Calculations on orthorhombic RhRuV6 (Cmmm, #65) with r2SCAN meta-GGA yield a unscreened plasma energy of free electrons of 4.55 eV, a least unscreened plasma energy over polarisations of 4.41 eV, a lowest plasmon of 10.53 eV, a plasmonic quality −ε1/ε2 at 633 nm of 0.35, a sunlight absorbed by an opaque piece of 33 % and a daylight through a 10 nm film of 15 %.

With r2SCAN meta-GGA, we obtain for tetragonal In2LaMg4 (P4_2/mnm, #136) a unscreened plasma energy of free electrons of 3.48 eV, a lowest plasmon of 11.30 eV, a plasmonic quality −ε1/ε2 at 633 nm of 0.52, a sunlight absorbed by an opaque piece of 36 %, a daylight through a 10 nm film of 23 % and a width of hyperbolic range of 0.00 eV.

Calculations on trigonal O9Ru2Sr4 (P321, #150) with r²SCAN shifted to the HSE06 gap yield an onset of direct absorption at 1 per μm of 2.76 eV, a calculated onset above band gap of 0.02 eV, an onset of direct absorption at 10 per μm of 2.92 eV, a direct absorption at 589 nm of 0.00 per μm and an efficiency of an ideal solar cell 0.5 μm thick by direct absorption of 7.1 %.

With r2SCAN meta-GGA, we obtain for Y8RuZn2 (C2/m) a shear modulus of 22.2 GPa, a Young's modulus of 58.7 GPa, a Poisson ratio of 0.32, a density of 5.36 g/cm³, a hydrostatic bulk modulus of 54.7 GPa and a universal anisotropy index of 1.9.

Calculations on orthorhombic IrMg2Sr (Cmcm, #63) with r2SCAN meta-GGA yield a unscreened plasma energy of free electrons of 3.98 eV, a least unscreened plasma energy over polarisations of 3.55 eV, a lowest plasmon of 7.10 eV, a plasmonic quality −ε1/ε2 at 633 nm of 0.31, a sunlight absorbed by an opaque piece of 42 % and a daylight through a 10 nm film of 32 %.

Calculations on KSeO2Cl (P21/m) with r²SCAN shifted to the HSE06 gap yield a refractive index at long wavelengths of 1.89, an electronic permittivity of 3.58, a refractive index at 589 nm of 2.04, a birefringence at long wavelengths of 0.564, a birefringence at 589 nm of 0.853 and an onset of direct absorption at 1 per μm of 3.01 eV.

Calculations on triclinic F7PSn (P1, #1) with r²SCAN+rVV10 yield an elastic constant (C44) of 21.2 GPa, an elastic constant (C55) of 14.5 GPa, an elastic constant (C66) of 12.7 GPa, an elastic constant (C14) of -0.9 GPa, an elastic constant (C15) of 6.0 GPa and an elastic constant (C16) of -3.1 GPa.

With HSE06 hybrid DFT, we obtain for Li3Cd2AuO6 (C2/m) a calculated band gap of 3.0 eV.

Calculations on monoclinic Hg2S8Sn3 (C2/m, #12) with r²SCAN+rVV10 yield an electrons per atom (filled shells, Hg 5d) of 9.9, a band centre from the valence band top (filled shells, Hg 5d) of -6.35 eV, an electrons per atom (filled shells, Sn 5s) of 1.2, a band centre from the valence band top (filled shells, Sn 5s) of -7.84 eV, an electrons per atom (filled shells, Sn 5p) of 2.0 and an electrons per atom (filled shells, S 3p) of 4.7.

Calculations on tetragonal BrCu2Te (P4mm, #99) with r²SCAN+rVV10 yield a states at the Fermi level of 0.28 per eV per atom.

Calculations on tetragonal PdPt4Rh3 (I4/mmm, #139) with r2SCAN meta-GGA yield a colour CIELAB (L*) of 90, a colour CIELAB (a*) of 0.00, a colour CIELAB (b*) of 2 and a colour CIELAB (C*) of 2.

Calculations on Ba5IrAg (C2/c) with r2SCAN meta-GGA yield a density of 4.58 g/cm³.

With HSE06 hybrid DFT, we obtain for tetragonal HfS (I4_1md, #109) a calculated band gap of 0.3 eV.

With r2SCAN meta-GGA, we obtain for hexagonal CuMg3Pt3Zn2 (P-62m, #189) a reflectance (450 nm) of 51 %, a reflectance (550 nm) of 62 %, a reflectance (633 nm) of 64 % and a reflectance (650 nm) of 64 %.

Calculations on rhombohedral AcCe3K4Se8 (R-3m, #166) with r²SCAN+rVV10 yield an energy of formation of -2.0 eV/atom.

With r2SCAN meta-GGA, we obtain for tetragonal AlLaNNi (P4/nmm, #129) an energy of formation of -1.0 eV/atom.

Calculations on cubic At6Cs2Hf (Fm-3m, #225) with r²SCAN+rVV10 yield a volume of 46 Å³/atom.

With r2SCAN meta-GGA, we obtain for hexagonal Al3PZr5 (P6_3/mcm, #193) a permittivity at 633 nm (ε1) of -0.01 and a permittivity at 633 nm (ε2) of 18.

Calculations on orthorhombic IrRh4V (Cmmm, #65) with r2SCAN meta-GGA yield a bulk modulus of 289 GPa.

Calculations on orthorhombic BaCa3Pt (Pmn2_1, #31) with r²SCAN+rVV10 yield a field gradient Vzz (Ba) of -3.21 ×10²¹ V/m², a field gradient's asymmetry (Ba) of 0.75, a quadrupole coupling size (Ba) of 18.3 MHz and a highest NQR line (Ba) of 9.96 MHz.

With r²SCAN+U, we obtain for rhombohedral Ac2CoNiO6 (R-3, #148) a magnetisation of 0.29 T.

Calculations on InAl3N4 (Cm) with r2SCAN meta-GGA yield a shear modulus of 103 GPa, a Young's modulus of 261 GPa, a Poisson ratio of 0.27, a density of 4.50 g/cm³, a hydrostatic bulk modulus of 189 GPa and a universal anisotropy index of 0.07.

With r2SCAN meta-GGA, we obtain for hexagonal CrPdS2 (P6_3/mmc, #194) a states at the Fermi level per eV per atom of its element (Pd 4d) of 0.72, a states at the Fermi level per eV per atom of its element (Cr 3d) of 0.53 and a states at the Fermi level per eV per atom of its element (S 3p) of 0.21.

With r²SCAN+rVV10, we obtain for monoclinic Cs2S6Sc2Ti (C2/m, #12) a mean electron mass of 1.40 m_e.

Calculations on monoclinic BaGeMg3N4 (Cm, #8) with HSE06 hybrid DFT yield a calculated band gap of 2.7 eV.

With r2SCAN meta-GGA, we obtain for MgNi (P63/mmc) a mean Bader charge (Mg) of 1.53 e and a mean Bader charge (Ni) of -1.53 e.

With r2SCAN meta-GGA, we obtain for rhombohedral BaMg2Sn2Zn2 (R-3m, #166) a states at the Fermi level per eV per atom of its element (Ba 5d) of 0.44, a states at the Fermi level per eV per atom of its element (Zn 3d) of 0.005, a states at the Fermi level per eV per atom of its element (Sn 5s) of 0.011 and a states at the Fermi level per eV per atom of its element (Sn 5p) of 0.18.

Calculations on BaIr2Ga3 (Cmcm) with r2SCAN meta-GGA yield a volume of 20 Å³/atom.

Calculations on rhombohedral Ac3Te8Tl4Y (R-3m, #166) with r²SCAN+rVV10 yield a nearest neighbours (Y–Te) of 3.15 Å, a nearest neighbours (Ac–Te) of 3.30 Å and a nearest neighbours (Tl–Te) of 3.44 Å.

With r²SCAN+rVV10, we obtain for monoclinic Ca2GeSe4Sn (P2/m, #10) a shear modulus of 34.4 GPa, a Young's modulus of 85.7 GPa, a Poisson ratio of 0.25, a density of 4.77 g/cm³, a hydrostatic bulk modulus of 56.1 GPa and a universal anisotropy index of 1.2.

With r2SCAN meta-GGA, we obtain for TiRhCu (C2/c) an energy of formation of -0.5 eV/atom.

With r²SCAN+U+rVV10, we obtain for triclinic F19MgO5V6 (P1, #1) an electron mass (along [110]) of 25 m_e.